{"formula": "tungsten substituting for nickel at the Σ5 (210)[001] symmetric tilt grain boundary in fluorite NiSi₂", "case": "Ni substitutional site, 3.0 Å off the boundary plane, 1 solute/1.30 nm²", "xc": "r2SCAN", "remark": "not checked against measurements", "E_seg relative to a substitutional site in bulk NiSi₂ (negative if bound) [eV]": 0.06}
{"formula": "S substituting for Ni at the coincidence interface of Si-terminated NiSi2(111) with O-terminated α-quartz SiO2(0001)", "case": "one solute per 0.88 nm² of interface, lattice-matched at 7:4 surface cells with a 19.1° twist, mismatch strain of 2.4% and 2.4% taken up by SiO₂", "xc": "RPBE", "remark": "not checked against measurements; an idealized interface, with no sites tried inside the SiO2; the partner has distorted; may depend strongly on the coverage; the solute relaxes over 1 Å off that site", "lowest segregation energy, referenced to a substitutional site in bulk NiSi₂ (negative values favour segregation) [eV]": -3.88}
{"formula": "S substituting for Ni at the metastable form of the coincidence interface of Si-terminated NiSi2(111) with N-terminated TiN(111)", "case": "substituting for Ni 1.7 Å from the interface plane, one solute atom per 0.88 nm², matched at 7:12 surface cells, rotated by 10.9°, TiN strained by -2.8% and -2.8%", "xc": "r2SCAN", "remark": "not checked against measurements; an idealized interface, with no sites tried inside the TiN; the clean interface may be only metastable", "E_seg relative to a substitutional site in bulk NiSi₂ (negative if bound) [eV]": -3.19}
{"formula": "P substituting for Ni at the coincidence interface of Si-terminated NiSi2(111) with Ta-terminated WC-type TaN(0001)", "case": "substituting on the most open Ni site, one solute atom per 0.88 nm², matched at 7:12 surface cells, rotated by 10.9°, TaN strained by -1% and -1%", "xc": "r2SCAN", "remark": "not checked against measurements; an idealized interface, with no sites tried inside the TaN; the solute relaxes over 1 Å off that site", "E_seg relative to a substitutional site in bulk NiSi₂ (negative if bound) [eV]": -1.58}